First-principles data

C (Fd-3m, #227), substitutional N neighboring a native C interstitial (N_C–C_i), ground-state configuration in each charge state by DFT-HSE06 => ΔV_rel (q = +1, E_F = E_V) 9.6 Å3, defect relaxation volume in charge state +1 at E_F = E_CBM 10.5 Å3, biaxial strain coefficient of the defect formation energy ((001) plane, tensile positive), lowest value over all orientations, charge state +1, Fermi energy at the valence-band edge -742 meV/%, (dE_f/dε_∥)_max over orientations, (001) biaxial strain, tension positive, q = +1, E_F = E_VBM -154 meV/%, strain derivative of the defect formation energy for uniaxial stress along [110] (tensile strain positive), charge state +1, E_F at the VBM, minimum over defect orientations -368 meV/%, strain coefficient of the formation energy (tension positive) for uniaxial loading along [110] with free lateral relaxation, most positive over orientations, charge +1, Fermi level at E_V -60 meV/%
a-SiO2 with an OH site density of 4.1 sites/nm², MoO2Cl2 adsorbed on a full inhibitor layer of (dimethylamino)trimethylsilane (bound by SiMe3(NMe2) + H* → SiC3H9* + C2H7N; 2.8 per nm²), 1.45 nm² surface unit cell, gas-phase pressure of 10 Pa by transition-state theory on ωB97M-V//r²SCAN+rVV10 (remark: not checked against measurements; one patch of a glass that a learned potential made; the slab has a lower form; with estimated vibrations) => log10 of the equilibrium fractional coverage by the intact molecule at 400 °C, ignoring reactions -9.8
Mo on W's site in amorphous W4N, mean over sites by RPBE on r²SCAN geometries (remark: not checked against measurements; a learned potential made the glass) => substitution energy relative to bulk Mo and bulk W -0.11 eV
non-crystalline SiOₓ of composition x = 1.75 (Si40O70 cell), reaction Si-Si + HF → Si-F + H-Si of one molecule with one Si-Si bond, for a typical Si–Si bond of 2.32 Å, with 3 O and 1 Si neighbors on the attacked atom and 2 O and 2 Si on the leaving atom, whose other bonds make angles of 106°, 106° and 117° with this bond by PBE0-D3(BJ) on r²SCAN+rVV10 geometries (remark: barely checked against measurements; the glass is a bond-switching model; other bonds change too; probably about 0.2 eV too low, to judge by coupled cluster on molecules) => saddle-point energy (isolated molecule + pristine glass taken as zero) 2.12 eV, E_act with respect to the molecule's most favorable state next to the bond 2.04 eV
Ta (Im-3m, #229), free-standing (100) slab, 2.98 nm thick,, 18 monolayers, 300 K, transport along [011] by DFT-r2SCAN (remark: not checked against measurements) => width-normalised ballistic conductance for a chemical potential shift of -0.2 eV 58.6 G₀/nm, width-normalised ballistic conductance for a chemical potential shift of -0.1 eV 54.0 G₀/nm, width-normalised ballistic conductance for a chemical potential shift of +0.1 eV 45.3 G₀/nm, width-normalised ballistic conductance for a chemical potential shift of +0.2 eV 42.0 G₀/nm
Si(100)-(2×1), with one H on each dimer atom, after replacing 5.1 H per nm² by Br, removal of one surface atom as SiBr2(g), 1.18 nm² cell by rev-vdW-DF2//r²SCAN+rVV10 (remark: not checked against measurements; an upper bound) => ΔE_rem (minimum over sites found, any ligands supplied by the surface) 4.97 eV
gaseous Rh(HCOO)Cl2 by ωB97M-V//ωB97X-D3(BJ) => spin multiplicity of the ground state 3
gaseous SiI2, name: diiodosilylene by ωB97M-V//ωB97X-D3(BJ) (remark: not checked against measurements) => vertical electron affinity 1.43 eV, electron affinity (adiabatic) 1.71 eV, anion VDE 1.80 eV
the reaction Al(CH3)3* + TiCl4* → Al(CH3)3Cl* + TiCl3* on Al-terminated Al3Ti(110) by r²SCAN+rVV10//rev-vdW-DF2 (remark: this method puts whole depositions too far uphill; may include the slab's own magnetism) => reaction energy at infinite separation of the adsorbed species 0.68 eV
amorphous InZnO_x (In/Zn = 1/2), In atom (neighbours O at 2.09, 2.09, 2.10 and 2.19 Å; nearest metal Zn at 2.99 Å; 2.03 Å from the defect) with the most spin in its sphere at an O vacancy (charge +1; the missing O was bonded to 2 In and 2 Zn; nearest metals In at 2.0 Å, Zn at 2.1 Å, In at 2.2 Å, Zn at 2.9 Å and Zn at 3.5 Å) by DFT-r2SCAN (remark: a learned potential made the glass; it may ionize in a larger cell; this form is never the stable one in HSE06) => s-projected atomic spin population (PAW sphere) 0.038 electrons, atomic p spin population (PAW sphere) 0.035 electrons, d-orbital spin population in the atom's PAW sphere 0.010 electrons
CO adsorbed on GaN(0001) with OH on 3/4 of the top Ga atoms and H2O on the remaining 1/4, not dissociated, surface concentration 0.95E14 cm-2 by r²SCAN+rVV10 (remark: the slab has an unscreened polarization field; the surface is metastable, as it has a lower form; at best metastable, as a reacted form is lower in r2SCAN+rVV10) => surface deformation energy 0.02 eV, adsorbate strain energy (distortion/interaction analysis) 0.00 eV, E_int between the deformed adsorbate and surface -0.22 eV, E_c^nl contribution to E_ads -0.10 eV, zero-point energy change upon adsorption (ΔZPE) 0.03 eV, highest harmonic vibrational frequency of the adsorbate 2195 cm^-1
interstitial H in amorphous In-Ga-Zn oxide (In:Ga:Zn = 5:1:3), 168-atom sample no. 2 by r²SCAN + transition-state theory (remark: a learned potential made the glass; the activation energy is too high, to judge by measurements) => lg(D / cm² s⁻¹) at 100 °C for q = +1 -22.4, lg(D / cm² s⁻¹) at 200 °C for q = +1 -17.7, lg(D / cm² s⁻¹) at 300 °C for q = +1 -14.7, lg(D / cm² s⁻¹) at 400 °C for q = +1 -12.5